Calculations on the point defect N_C (site 2 of 3) in TiTa₂V₃C₃ (space group P3m1, no. 156) (with 16.7% nitrogen) with optB88-vdW yield a density of electronic states g(E) within roughly 0.4 eV on either side of the Fermi level of 0.600 states/eV per atom.